When AgAu$_3$Zn$_8$Zr$_4$ (No. 44) is calculated with PET-OMAD-S (machine-learned potential), the G$_{VRH}$ is 44.54 GPa, the Young's modulus (Voigt–Reuss–Hill average) is 118.7 GPa, the highest Γ-point phonon frequency of the simulation cell is 215.2 cm^-1, the alloy formation enthalpy from the Cmcm parent compounds ZrAuZn$_2$ and ZrAgZn$_2$ is 0.451 meV atom⁻¹, the ν (Hill average) is 0.332 and the polycrystalline longitudinal sound velocity is 4.213 km/s. We ran vdW-DF-C09 on ordered LaP$_{0.5}$As$_{0.5}$ (11-20) (No. 166) (8.5 Å thick film) and found that its E$_{vac}$ − E$_{CBM}$ is 3.08 eV. When monoclinic HO$_2$Tb (010) (3.6 Å thick film) is calculated with HSEsol, the highest spin magnetic moment among all atomic sites is 5.879 μB. When Cd incorporated on the Au sublattice (Cd$_\text{Au}$) in AuNb$_3$ (No. 123) (1/8 substitution) is calculated with DFT-PBEsol, the substitution energy is 0.78 eV. We ran PET-OMat-S (machine-learned potential) on Pb incorporated on the Sn sublattice (Pb$_\text{Sn}$) in NbSnTiZn (No. 47) (1/8 substitution) and found that its substitution energy is 0.99 eV. We ran hybrid DFT (HSE06) on Si substituting for Al in CuAlI4 (I-4) (1 in 5) (remark: doubtful) and found that its lattice parameter along the a axis is 6.541 Å and its relative change in volume per atom is 0.442 %. We ran DFT (LDA) on a neutral Ge monovacancy (V$_\text{Ge}$) (site 2 of 3) in AuCa$_2$Ge$_4$Ir$_3$ (No. 115) (relative to the pure elements, supercell of 40 atoms) (remark: doubtful: it includes the strain energy of another functional's geometry) and found that its formation enthalpy is 2.40 eV. We ran AM05 on W incorporated on the Mo sublattice (W$_\text{Mo}$) in D019 Co$_3$Mo (dopant: W, 16.7%) and found that its DOS within ~0.4 eV of E$_F$ is 0.918 states/eV per atom, its spin polarization near the Fermi level is -2.93 %, its net magnetic moment of the simulation cell (spin only) is 4.05 μB and its highest spin magnetic moment among all atomic sites is 0.278 μB. When Bi$_2$CaZn$_2$ (11-20) (No. 164) (9.1 Å thick film) is calculated with DFT (r2SCAN), the E$_{vac}$ − E$_{CBM}$ is 3.17 eV. When AsN$_2$PV$_4$ (11-20) (No. 187) (4.5 Å thick film) is calculated with r²SCAN+SOC (remark: doubtful: it includes the strain energy of another functional's geometry), the E$_{surf}$ is 1.62 J/m2. We ran r²SCAN+rVV10 on Zr substituting for Ta in TaNb2MoC2 (P3m1) (1 in 4) and found that its DOS within ~0.4 eV of E$_F$ is 0.370 states/eV per atom. When ordered Ta$_{0.5}$Nb$_{0.5}$W (110) (No. 123) (11.3 Å thick film) is calculated with r²SCAN+SOC, the DOS within ~0.2 eV of E$_F$ is 0.779 states/eV per atom.